Computed values

Crystal, Space group, Theory, Remark, net magnetization [μB per atom]
NaSrCaNF2, P3m1, r²SCAN, -, 0.00
WTa2B2C2, P63/mmc, r²SCAN, the magnetic order is undecided, 0.08
AlNiCu2S4, Pc, r²SCAN, -, 0.00
Al2MgGeO6, R-3, r²SCAN, -, 0.00
Rb2TeS, R3m, r2SCAN+rVV10, -, 0.00
Cu3PS4, P-43m, r²SCAN, -, 0.00
CaMg2Mn2C5N10, P-1, r2SCAN+rVV10, -, 0.00
Pd7CdBrF15, R3, r2SCAN0, -, 0.08
Sr2SbAs3O12, P-31m, HSE06, -, 0.00
galena (PbS), Fm-3m, vdW-DF3-opt2, -, 0.00
PbRbCsS3, P-1, r²SCAN, -, 0.00
W4O13, P1, r²SCAN, -, 0.00